First-principles data

At the r2SCAN+rVV10 level, Ac2CdSe4 (space group Fd-3m) shows a magnetic moment of 0.00 μB/atom. According to DFT-r2SCAN, Heusler AlCu<sub>2</sub>Zr has a formation energy of -0.39 eV/atom.